Computed values

formula & symmetry & case & theory & remark & formation energy E_f [eV] \\
\hline
Ti4CuSi4 (titanium copper silicide) & C2/m & neutral Ti interstitial (Ti(i)), 27-atom cell, from the pure elements & PBEsol & - & 2.60 \\
TiNbMo14 & Cmmm & neutral Mo vacancy (site 6 of 6), 32-atom cell, from the pure elements & r²SCAN-L & doubtful: it includes the strain energy of another functional's geometry & 3.10 \\
La-Au-In compound LaAuIn5 & P4/mmm & neutral La antisite on the In site (La(In)) (12-fold site), 28-atom cell, from the pure elements & r²SCAN+SOC & doubtful: it includes the strain energy of another functional's geometry & -0.04 \\
ZrTiSi2Se2 & P4mm & neutral Si antisite on the Se site (Si(Se)) (4-fold site), 24-atom cell, from the pure elements & PET-OMat-S (machine-learned potential) & - & 1.82 \\
SnSi6 (tin silicide) & C2/m & neutral Li interstitial (Li(i)), 42-atom cell, Sn-rich & MACE-MPA-0 (machine-learned potential) & - & -0.02 \\
Hf-Nb-Mn-Co compound HfNbMnCo & F-43m & neutral Hf antisite on the Mn site (Hf(Mn)), 32-atom cell, from the pure elements & PBEsol & - & 1.87 \\
ordered Hf0.75Ti0.25Bi & Pmmn & neutral Hf vacancy (V(Hf)) (next to 5 Bi, 3 Hf and 1 Ti), 32-atom cell, from the pure elements & OFR2 & doubtful: it includes the strain energy of another functional's geometry & 2.18 \\
ZrVO4 & P2/c & neutral H interstitial, 24-atom cell, from the pure elements & r²SCAN & - & 0.50 \\
Hf3VC2As2 & P3m1 & neutral H interstitial, 32-atom cell, from the pure elements & r²SCAN+SOC & doubtful: it includes the strain energy of another functional's geometry & 0.53 \\
Sc-Pd-Ga compound Sc3PdGa5 & P31m & neutral Ga interstitial (Ga(i)), 27-atom cell, from the pure elements & PBEsol & - & 3.07 \\
Mg6CdZnO8 (magnesium cadmium zinc oxide) & C2/m & neutral O vacancy (V(O)) (site 2 of 4), 32-atom cell, from the pure elements & LDA & doubtful: it includes the strain energy of another functional's geometry & 4.78 \\
Sc-Pt-Zn compound ScPtZn & Cmcm & neutral Pt interstitial (Pt(i)), 36-atom cell, from the pure elements & PBEsol & - & 0.72 \\